formula; system; functional; height of Pd above the clean surface's top atoms [Å]; displacement of Pd from the lattice site [Å]; distance from Pd to the nearest Si [Å]; distance from Pd to the nearest Ni [Å]; Bader charge of Pd [e]; largest displacement of a host atom [Å]
Pd_Ni defect 5.0 Å beneath the Ni/Si-terminated (010) surface of NiSi; shortest axis b, longest axis c; rev-vdW-DF2; -4.94; 0.05; 2.37; 2.68; -0.89; 0.14